Simulation summary

Within HSE06, RbAlTe2 [C2/c, monoclinic] is found to have a theoretical lowest direct bandgap of 2.86 eV and a theoretical band gap with SOC of 2.81 eV.